DFT results

Task: estimate the DD-r2SCANH result for silver hafnium fluoride (Ag3HfF7) in Cm (uniaxial strain ε = +2.4% along [100]).
Answer: calculated energy band gap 5.1 eV

Q: What does rev-vdW-DF2 give for TeAsI in C2/m?
A: The V/N is 32 Å³ per atom.

Task: estimate the rev-vdW-DF2+SOC result for intermetallic Sc4WMn5 in P4/mmm.
Answer: electronic density of states near the Fermi level (within about 0.2 eV) 1.181 states/eV per atom, maximum site-projected spin moment 2.004 Bohr magnetons and maximum absolute site-resolved orbital moment m_orb 0.027 Bohr magnetons

Task: estimate the evGW0@PBEsol result for Sn2SeTe in Pmn2_1.
Answer: calculated minimum direct energy gap 0.993 eV

Q: What does PBEsol give for intermetallic TiV2W in Immm ((100) in-plane biaxial strain of -3%)?
A: The V/N is 14 Å³ per atom.

Task: estimate the HSE06 result for lithium magnesium bromide (Li2MgBr4) in Cmmm (remark: doubtful).
Answer: hole eff. mass (directional harmonic avg.) 0.990 m_e

Q: What does SevenNet-l3i5 (machine-learned potential) give for intermetallic Hf5Os4Co in P4/mmm ((001) in-plane biaxial strain of -3%)?
A: The V/N is 17 Å³ per atom.

Task: estimate the HSE03 result for titanium chromium nitride (TiCrN) in P4/nmm.
Answer: calculated energy band gap 0.0 eV

Q: What does vdW-DF-cx give for magnesium mercury zinc sulfide (Mg2HgZnS4) in I-42m?
A: The hole eff. mass (directional harmonic avg.) is 0.457 m_e.

Task: estimate the GLLB-SC result for a sheet of WMoO6 (+0.8% biaxial strain in its plane).
Answer: conduction-band effective mass 0.71 m_e

Task: estimate the TM result for LaAgSeSO8 in P3m1 (+1.2% biaxial strain in the (0001) plane).
Answer: calculated minimum direct energy gap 3.082 eV

Task: estimate the HSE06 result for intermetallic IrCo3 in Imm2 ((001) in-plane biaxial strain of -1.6%) (remark: doubtful: the cells may be in different spin or electronic states, so their differences needn't come from the stated change).
Answer: magnetic moment per atom 1.6 μ_B/atom